DFT results

DFT-HSE06 predicts that a single H atom trapped in an O vacancy in low-density amorphous InGaZnO₄ (5.53 g cm⁻³) (remark: a learned potential made the glass; not checked against measurements) has a spread (1σ) over sites in the reaction energy per H of H₂ gas filling the vacancy, with charge 0 empty and +1 filled and the Fermi energy at the CBM of 0.41 eV and a spread (1σ) over sites in the reaction energy per H of H₂ gas filling the vacancy, with charge +2 empty and +1 filled and the Fermi energy at the CBM of 0.43 eV.

DFT-HSE06 gives V_O containing one H in amorphous In_3Ga_1Zn_1O_x (remark: a learned potential made the glass; not checked against measurements) a spread (1σ) over sites in the reaction energy per H of H₂ gas filling the vacancy, with charge 0 empty and +1 filled and the Fermi energy at the CBM of 0.42 eV and a spread (1σ) over sites in the reaction energy per H of H₂ gas filling the vacancy, with charge +2 empty and +1 filled and the Fermi energy at the CBM of 0.42 eV.

HISS predicts that V_O containing one H in amorphous In_3Ga_1Zn_2O_x (remark: a learned potential made the glass; not checked against measurements) has a spread (1σ) over sites in the reaction energy per H of H₂ gas filling the vacancy, with charge 0 empty and +1 filled and the Fermi energy at the CBM of 0.52 eV and a spread (1σ) over sites in the reaction energy per H of H₂ gas filling the vacancy, with charge +2 empty and +1 filled and the Fermi energy at the CBM of 0.57 eV.

HISS predicts that a V_O+2H complex in a-InGaO (In:Ga = 1:2) (remark: a learned potential made the glass; not checked against measurements) has a spread (1σ) over sites in the reaction energy per H of H₂ gas filling the vacancy, with charge 0 empty and 0 filled and the Fermi energy at the CBM of 0.20 eV and a spread (1σ) over sites in the reaction energy per H of H₂ gas filling the vacancy, with charge +2 empty and 0 filled and the Fermi energy at the CBM of 0.50 eV.

DD-PBE0 predicts that an O vacancy holding two H in amorphous In-Zn oxide (In:Zn = 1:1) (remark: a learned potential made the glass; not checked against measurements) has a spread (1σ) over sites in the reaction energy per H of H₂ gas filling the vacancy, with charge 0 empty and 0 filled and the Fermi energy at the CBM of 0.14 eV and a spread (1σ) over sites in the reaction energy per H of H₂ gas filling the vacancy, with charge +2 empty and 0 filled and the Fermi energy at the CBM of 0.26 eV.

DFT-r2SCAN gives an O vacancy holding two H in amorphous In-Ga-Zn oxide (In:Ga:Zn = 1:1:2) (remark: a learned potential made the glass; not checked against measurements) a spread (1σ) over sites in the reaction energy per H of H₂ gas filling the vacancy, with charge 0 empty and 0 filled and the Fermi energy at the CBM of 0.16 eV and a spread (1σ) over sites in the reaction energy per H of H₂ gas filling the vacancy, with charge +2 empty and 0 filled and the Fermi energy at the CBM of 0.24 eV.

DFT-HSE06 predicts that two H trapped at one O vacancy in amorphous In₂O₃ (remark: a learned potential made the glass; not checked against measurements) has a spread (1σ) over sites in the reaction energy per H of H₂ gas filling the vacancy, with charge 0 empty and 0 filled and the Fermi energy at the CBM of 0.18 eV and a spread (1σ) over sites in the reaction energy per H of H₂ gas filling the vacancy, with charge +2 empty and 0 filled and the Fermi energy at the CBM of 0.24 eV.

HSE06 (relaxed in HSE06) gives an O vacancy holding one H in amorphous Ga-Zn oxide (Ga:Zn = 1:2) (remark: a learned potential made the glass; not checked against measurements) a spread (1σ) over sites in the reaction energy per H of H₂ gas filling the vacancy, with charge 0 empty and +1 filled and the Fermi energy at the CBM of 0.27 eV and a spread (1σ) over sites in the reaction energy per H of H₂ gas filling the vacancy, with charge +2 empty and +1 filled and the Fermi energy at the CBM of 0.38 eV.